Calculations on an O atom (bonded to 2 In and 1 Ga; 3.63 Å from the defect) at an O vacancy holding one H (charge +1; as H on metal; the missing O was bonded to 2 In and 2 Zn; nearest metals Zn at 1.9 Å, In at 2.0 Å, In at 2.4 Å, Zn at 2.5 Å and Zn at 3.8 Å) in amorphous InGaZnO4 (a-InGaZnO4) with DFT-r2SCAN (remark: not checked against measurements; a learned potential made the glass; without the cell's charged background, about 0.2 eV higher per unit of positive charge; with the core hole its sign may differ) yield an O 1s BE shift (initial state only) vs. mean O BE of the defect-free film of 0.22 eV and an initial-state O 1s core-level binding energy shift relative to the same atom in the defect-free structure of 0.02 eV.